Simulation summary

Compound, Symmetry, Theory, Average nearest-neighbor distance at the 6-coordinate Sr site [Å]
monoclinic CuSrF₃, "P2/m, monoclinic", PBE, 2.454
monoclinic TaBiSr₂O₆, "P2₁/c, monoclinic", r2SCAN, 2.595
Sr4IBr7, Cm, r2SCAN, 3.091
monoclinic BeSrS₄, "P2₁/c, monoclinic", PBE, 2.988